Computed values

Task: estimate the DFT (r2SCAN) result for Zn2OS (I-42d).
Answer: powder d 2.51 pm/V, largest d with pump and harmonic polarised alike 3.44 pm/V and Miller ratio 0.035 pm/V

Task: estimate the DFT (r2SCAN) result for Ba2Ga2SiO7 (P21).
Answer: powder d 0.19 pm/V, largest d with pump and harmonic polarised alike 0.32 pm/V and Miller ratio 0.021 pm/V

Q: What does DFT (r2SCAN) give for ordered In0.25Al0.75P (#215)?
A: The powder d is 20.8 pm/V, the largest d with pump and harmonic polarised alike is 28.4 pm/V, the refractive index is 2.801 and the Miller ratio is 0.065 pm/V.

Q: What does DFT (r2SCAN) give for ordered Ge0.5Si0.5O2 (#152)?
A: The powder d is 0.64 pm/V, the largest d with pump and harmonic polarised alike is 0.92 pm/V and the Miller ratio is 0.147 pm/V.

Q: What does DFT (r2SCAN) give for CsHgBr3 (P3121)?
A: The powder d is 0.01 pm/V, the largest d with pump and harmonic polarised alike is 0.01 pm/V and the Miller ratio is 0.000 pm/V.

Task: estimate the DFT (r2SCAN) result for La3ScO6 (#36).
Answer: powder d 2.79 pm/V, largest d with pump and harmonic polarised alike 4.99 pm/V and Miller ratio 0.093 pm/V

Q: What does DFT (r2SCAN) give for W3MoTe2Se6 (P-6m2)?
A: The powder d is 2.65 pm/V, the largest d with pump and harmonic polarised alike is 3.83 pm/V and the Miller ratio is 0.002 pm/V.

Task: estimate the DFT (r2SCAN) result for LaV3O9 (#20).
Answer: powder d 1.90 pm/V, largest d with pump and harmonic polarised alike 2.60 pm/V and Miller ratio 0.100 pm/V